[r2SCAN+U] CuB₂O₄ (Pc): density = 4.29 g/cm³, energy above competing phases = 104 meV/atom; vs experiment: CuB2O4 (I-42d): density = 3.859 g/cm³ (298 K)
[r2SCAN] PtLa₂O₅ (P1̄): density = 7.53 g/cm³, energy above competing phases = 83 meV/atom, cohesive energy = 6.01 eV/atom
[r2SCAN+rVV10] Ru₄CrSc₃Hg₆Ba₂O₂₄ (R3̄): density = 8.45 g/cm³, energy above competing phases = 66 meV/atom, cohesive energy = 4.77 eV/atom
[r2SCAN] Y3Fe2Co4Si6 (C2/m): density = 5.91 g/cm³, energy above competing phases = 11 meV/atom, cohesive energy = 5.26 eV/atom, states at Fermi level = 0.42 per eV per atom
[r2SCAN] Zn₄YGe₂ (Cmc2₁): density = 6.50 g/cm³, energy above competing phases = 58 meV/atom, cohesive energy = 2.84 eV/atom, states at Fermi level = 0.22 per eV per atom
[r2SCAN] TaLi₂O₃ (Cmcm): density = 7.32 g/cm³, energy above competing phases = 11 meV/atom, cohesive energy = 5.93 eV/atom
[r2SCAN] BeMg₄Si₅F₃₀ (P1̄): density = 3.16 g/cm³, cohesive energy = 5.05 eV/atom
[r2SCAN+rVV10] CuCoIn2Se5 (P-1): density = 5.90 g/cm³, energy above competing phases = 51 meV/atom, cohesive energy = 3.58 eV/atom, states at Fermi level = 0.06 per eV per atom